| compound | space group | case | theory | remark | result |
|---|---|---|---|---|---|
| vacuum-separated Hf0.5Zr0.5O2 (001) slab containing 6 cation planes and constructed from the non-centrosymmetric orthorhombic structure (space group Pca2_1) | - | polar c axis, alternating Hf/Zr planes, F⁻ and H⁺ added to the positive and negative faces respectively, 1 of each per 26 Å² surface cell | one-shot HSE06 on r2SCAN+rVV10 orbitals and geometries | not checked against measurements; rough, as the bare film leaves this phase | E_ads per charge pair put on the faces of the bare film by taking up HF (negative if favourable) -0.636 eV |
| beta-trisilicon tetranitride | - | Zn substitutional on Si (Zn_Si), neutral defect with 2 unpaired electrons, directionally averaged | PBEsol (partly with r2SCAN force constants) + T-matrix and Boltzmann transport | the same calculation in r2SCAN missed its lab check; leaves out scattering by the defect's spin or reorientation; may not be converged in the phonon mesh; this method makes the pure crystal's conductivity far too high; a defect's relative effect may be much too large; the force constants are rough; sensitive to a small gap between the defect's levels | n_defect for a 10% reduction in κL at room temperature 2.5e+18 cm^-3; n_defect for a 50% reduction in κL at room temperature 3.6e+19 cm^-3 |
| substitutional In on the P site near the interface of In0.5Ga0.5As grown pseudomorphically on InP(001) | - | d = 5.2 Å from interface 1 into InP, NN: 4 In | HISS | one site in one model; the same calculation in HSE06 missed its lab check | spacing of the (q/q−1) and (q+1/q) charge transition levels, U_eff = ε(q/q−1) − ε(q+1/q), at q = 0 0.35 eV; spacing of the (q/q−1) and (q+1/q) charge transition levels, U_eff = ε(q/q−1) − ε(q+1/q), at q = -1 0.42 eV |
| anatase titanium(IV) oxide | - | pair made of a N substitutional on O and an Y substitutional on Ti (N_O–Y_Ti), charge -1, spin 1/2, about C2v symmetry, nucleus: N with 2 Ti at 1.97 Å and 1 Y at 2.34 Å, part of the defect and with the most spin | r2SCAN on HSE06 geometries | this charge is never the stable one | ¹⁴N nuclear quadrupole coupling constant 5.64 MHz; Voronoi spin population of the atom 0.841 electrons |
| thermally activated (plasma-free) ALD of CoSi2 on CoSi2(110) exposing both Co and Si, half-cycles in the order CoCl2, SiH2Cl2 | - | doses: 10 Pa for 2 s then 100 Pa for 10 s, with 5 s purges | a mean-field microkinetic model on r2SCAN+rVV10//rev-vdW-DF2 (worse than guessing on published processes) | this model missed its lab check; growth may be false or begin too cold, as the functionals may put it too far downhill; growth from the precursor alone may be false; some by-products' volatility is assumed; saturation is unsure, as dense layers rebuild the surface; unlimited, CVD-like growth from an endless supply of gas; the amount may depend on the film's assumed reach | net Co deposition per ALD cycle at 400 °C 33 atoms/nm²; net Si deposition per ALD cycle at 400 °C 66 atoms/nm² |
| the reaction Al(C2H5)3* → Al(C2H5)2* + C2H5* on Al/Co-terminated CoAl(110) precovered with 17.6 Co per nm² | - | 0.91 nm² cell | harmonic transition-state theory on RPBE//rev-vdW-DF2 | the barrier may be far too high, as the path may not begin at the reactant's lowest pose; may include the slab's own magnetism; the barrier may be far too high, as the top wasn't joined to the reactant; the barrier may be too low, as DFT didn't follow the whole path; no saddle, as the path falls straight to the products; may be too fast, as any rise to the separated fragments isn't counted | log₁₀ of the surface reaction probability per collision from the gas phase at 300 °C -19.3 |
| amorphous oxide of In and Ga in the atomic ratio 1:2 | - | O atom (bonded to 1 In and 2 Ga; 3.09 Å from the defect) at interstitial H (charge -1; as a hydroxyl; nearest metals Ga at 2.4 Å, Ga at 2.5 Å, Ga at 2.8 Å, In at 2.9 Å and In at 3.2 Å) | HSE06 on r2SCAN geometries | such values missed their lab check; a learned potential made the glass; metals trap two of the electrons, and in HSE06 such forms are almost never as stable as charge +1; includes a lasting rearrangement of the glass | C_Q (e²qQ/h) of ¹⁷O 5.49 MHz |
| amorphous multicomponent oxide with In, Ga and Zn cations in a mole ratio of 2:3:1 | - | Zn atom (bonded to 4 O; 3.46 Å from the defect) at interstitial H (charge +1; as a hydroxyl; nearest metals In at 2.5 Å, In at 2.6 Å, In at 2.8 Å, In at 2.9 Å and Ga at 3.1 Å) | LAK on r2SCAN geometries | such values missed their lab check; a learned potential made the glass | ⁶⁷Zn NMR quadrupolar coupling parameter C_Q -33.1 MHz |
| hydroxylated rutile SnO2 (110) surface with terminal and bridging OH densities of 4.7 and 4.7 nm⁻² respectively | - | reaction O-Ga(NMe2)2* + H2O → O-Ga(NMe2)(OH)* + HNMe2 (co-reactant's ligand exchange; following O-H* + Ga(NMe2)3 → O-Ga(NMe2)2* + HNMe2; the grafted Ga is bonded to one O and one OH of the surface), lateral cell area of 1.29 nm² | HSE06-D3(BJ)//r2SCAN+rVV10 | r2SCAN+rVV10 missed its lab check on barriers; a barrierless path may exist; a structure isn't fully relaxed; charge probably enters the slab's conduction band, so it's sensitive to the k-mesh and method; sensitive to the slab's thickness; the reference surface relaxed to a lower form; the starting surface has a lower form; the surface rearranged as it relaxed | forward reaction barrier from the adsorbed state 0.46 eV |
| a-Ga2O3 | - | O atom (bonded to 3 Ga at 1.88 to 1.91 Å), sample 5, generated by quenching, no defect introduced | LAK on r2SCAN geometries | such values missed their lab check; a learned potential made the glass | C_Q (e²qQ/h) of ¹⁷O 4.19 MHz |
| Sc2O3 (amorphous) | - | reaction Sc-O + HF → Sc-F + H-O of one molecule with one Sc-O bond, for one 2.06 Å bond chosen for a low-energy transition state, attacked Sc bonded to 6 O, leaving O bonded to 4 Sc at 98°, 103° and 145° to that bond | PBE0-D3(BJ) on r2SCAN+rVV10 geometries | a learned potential made the glass; the molecule falls apart with no barrier; the attacked bond doesn't fully break | computed supercell band gap at Γ in the product state 5.94 eV |
| adsorbed SiH3N(CH3)2 on tetragonal WSi2(112) (Si termination, 18.5 W/nm² preadsorbed) | - | lateral cell area: 1.24 nm² | optB88-vdW//rev-vdW-DF2 | the same calculation in rev-vdW-DF2 missed its lab check on clean surfaces; a pose with a barely broken bond is lower; an adsorbed state may be short-lived; it may split as it lands; the layer is metastable; it binds differently on the clean surface | ΔΔE_ads vs. clean surface (positive = weaker binding) -2.45 eV |
| zircon-type hafnium(IV) silicate | - | pair made of a La substitutional on Hf and a Ti substitutional on Hf (La_Hf–Ti_Hf), charge +1, spin 1, about C1 symmetry, nucleus: O with 1 Si at 1.66 Å and 2 Hf at 2.20 to 2.29 Å, 8.21 Å from the atom with the most spin | r2SCAN on HSE06 geometries | the sign means little, as η is near 1 | nuclear quadrupole coupling constant of ¹⁷O 3.95 MHz |
| 4H-SiC | P63mc | Re on C's site, 4H polytype, quasi-cubic (k) C site, charge +3, Re relaxed off the site, no free-carrier scattering, 1e20 defects/cm³ | r2SCAN + T-matrix and Boltzmann transport | this method missed its lab check on dopants that give free carriers | mean phonon-defect scattering rate at 2 THz (mass perturbation only) 4.5 ns⁻¹; mean phonon-defect scattering rate at 3 THz (mass perturbation only) 56 ns⁻¹; mean phonon-defect scattering rate at 4 THz (mass perturbation only) 740 ns⁻¹; mean phonon-defect scattering rate at 6 THz (mass perturbation only) 150 ns⁻¹; mean phonon-defect scattering rate at 8 THz (mass perturbation only) 63 ns⁻¹; mean phonon-defect scattering rate at 12 THz (mass perturbation only) 80 ns⁻¹ |
| Bi_4 cluster on monolayer MoTe2 | - | minimum-energy configuration found, non-reacted with the surface | PBEsol | the same calculation in r2SCAN+rVV10 missed its lab check | island binding energy per atom with respect to well-separated adatoms (> 0 if bound) 2.03 eV; detachment energy of one atom to an isolated adatom 3.30 eV; average energy per atom needed to remove all atoms of the cluster from the surface to vacuum as free atoms 2.49 eV; energy cost of dividing into two surface-bound clusters with 2 and 2 atoms 3.17 eV |
| clean amorphous Al2O3 | - | C atom (bonded to O and 2 C) of intact adsorbed acetylacetone (enol), θ = 0.90 nm⁻² | r2SCAN+rVV10 | one small patch, and a learned potential made the glass; at best metastable, as a reacted form is lower | C–O bond length 1.32 Å; min. C-C bond distance 1.35 Å; longest C–C bond 1.49 Å; height relative to the topmost heavy atom of the surface before adsorption 2.5 Å |